Simulation summary

silicon nitride, recoiling Si atom, β-Si₃N₄ type, site 4-fold coordinated by N, 182-atom simulation cell at 0 K, initial velocity along [-0.9 -0.1 1 -0.09], 56° from head-on with a bonded atom, N lying 3.0 Å along the initial line of flight and 1.3 Å off it
functional: r2SCAN molecular dynamics
remark: not checked against measurements; the damage is inferred, as a replacement chain ran right across the periodic cell
threshold displacement energy (for any lasting damage): 77.5 eV
threshold displacement energy (for a Frenkel pair, not necessarily of the struck atom): 77.5 eV